the reaction Ir(CH2CHCH2)(CO)3* → Ir(CH2CHCH2)(CO)2* + CO* on Ir(211) precovered with 7.7 O per nm², 1.82 nm² cell | rev-vdW-DF2 | length of the breaking Ir-C bond in the transition state 2.28 Å | ν‡ (magnitude of the imaginary frequency, fixed slab) 73 cm-1 | Bader charge on the adsorbate in the transition state (net) -0.15 e | ΔE_ZPE‡ for the forward reaction -0.05 eV